First-principles data

[RPBE on r2SCAN+rVV10 geometries] a shorted capacitor of polar (Pca21) Hf0.5Zr0.5O2 (001) between N-ended TiN(111) electrodes, 8 cation planes thick, ordered alloy, rock-salt TiN strained to fit the film, abrupt single-domain model, polarization counted from cubic fluorite, with 1 O added for each outermost cation at its top interface (remark: not checked against measurements; an electrode reconstructed; sensitive to spin): up-minus-down polarization difference in n-type SBH, averaged over both electrodes = -1.75 eV